SrPtO$_{3}$ (Cmcm) by LDA => lowest optical phonon at the zone centre (negative if imaginary) 108.6 cm⁻¹
Fe$_{5}$Ni (P4/mmm), +1.5% uniaxial strain parallel to [001] by PET-OMat-S (machine-learned potential) (remark: not the ground state) => lowest optical phonon at the zone centre (negative if imaginary) 73.07 cm⁻¹
Rb$_{2}$LiTlCl$_{6}$ (Fm-3m) by PBEsol => lowest optical phonon at the zone centre (negative if imaginary) -42.48 cm⁻¹, mean electronic relative permittivity 3.394, long-wavelength refractive index (mean over directions) 1.842, birefringence (extraordinary less ordinary index) 0.000
BaHfAs$_{2}$O$_{8}$ (C2/m) by r2SCAN => lowest optical phonon at the zone centre (negative if imaginary) 27.08 cm⁻¹, mean electronic relative permittivity 3.041, long-wavelength refractive index (mean over directions) 1.744